Compound & Space group & Method & Alloy formation enthalpy from the R3m parent compounds MgCdTe$_2$ and MgZnTe$_2$ [meV per atom] \\
\hline
Mg2ZnCdTe4 & Pm & PET-OMat-S (machine-learned potential) & 1.815 \\